DFT results

HfTi3O8 (Immm), Nb substituting for Ti (site 2 of 2), 1 in 9 by DFT (PBEsol) -> calculated max. energy gap near E_F 2.139 eV, calculated HOMO-LUMO gap 0.000 eV
rhombohedral Hf₂Ti₃C₂N₃ (R3m), neutral N monovacancy (site 3 of 3), 40-atom supercell by DFT (PBEsol) -> mean outward displacement of first-shell atoms from the defect site 0.052 Å, max. displacement of host atoms 0.079 Å